First-principles data

GeS₂ (amorphous), reaction Ge-S + H2S → Ge-SH + H-S of one molecule with one Ge-S bond, single reaction site picked for a low TS: breaking bond 2.15 Å, first shell of attacked Ge 3 S, first shell of leaving S 2 Ge, angle at leaving atom 105°
functional: rev-vdW-DF2 on r2SCAN+rVV10 geometries
remark: barely checked against measurements; a learned potential made the glass; probably about 0.2 eV too low, to judge by coupled cluster on molecules; the attacked bond doesn't fully break
transition-state energy (relative to the free gas and the empty glass): -0.24 eV
activation barrier (from the molecule's lowest state beside the bond): 0.78 eV

unmodified niobium (110), ordered monolayer of the carboxylic acid C9H18O2 (R-COOH → RCOO* + ½ H2, R = octyl), packing density 5.21 molecules/nm², 2 per supercell
functional: BEEF-vdW on rev-vdW-DF2 geometries
remark: not checked against measurements; a carboxylate has bent over, and binds through its carbon too
reaction energy per molecule (from the uncoated surface and the gas, negative if favourable): -2.96 eV

tetragonal strontium titanate in #140, Cr_Ti, charge +1, spin 1/2, about C1 symmetry, nucleus: O with 1 Ti at 1.83 Å, 1 Cr at 2.11 Å and 4 Sr at 2.70 to 2.77 Å, 2.11 Å from the atom with the most spin
functional: r2SCAN on HSE06 geometries
remark: some of the distortion may be the host's own
quadrupole coupling eQVzz/h of ¹⁷O: -1.69 MHz
net spin on the atom (in its Voronoi cell): 0.011 electrons

amorphous GaZnO_x (Ga/Zn = 1/2), 11 O atoms (those within 4 Å of the defect) at an O vacancy holding one H (charge +1; as H on metal; the missing O was bonded to 1 Ga and 3 Zn; nearest metals Ga at 1.8 Å, Zn at 2.0 Å, Zn at 2.3 Å, Zn at 3.1 Å and Ga at 3.4 Å)
functional: r2SCAN meta-GGA
remark: not checked against measurements; a learned potential made the glass; includes a lasting rearrangement of the glass; without the cell's charged background, about 0.2 eV higher per unit of positive charge
mean initial-state O 1s binding-energy shift (relative to the same atoms without the defect): 0.25 eV